Calculated properties

Calculations on a surface Mo atom (bonded to 10 Mo, and to C and Pt of the adsorbate; 0.1 Å above the adsorbate-free surface's top heavy atom; one of 2 alike) beside the adsorbed product of the step Pt(MeCp)Me3 → Pt(MeCp)Me2* + Me* on bare Mo(110) surface (0.89 nm⁻² coverage) with RPBE ΔSCF on r2SCAN+rVV10 geometries (remark: its lab check passed, but had no case like this; the product may have lower forms) yield a Mo 3d5/2 core-level binding energy (CLBE, Fermi-level reference, aligned to one measured peak) of 227.87 eV and a molybdenum 3d5/2 core-electron binding energy shift (ΔCEBE) from the same level in the substrate of -0.03 eV.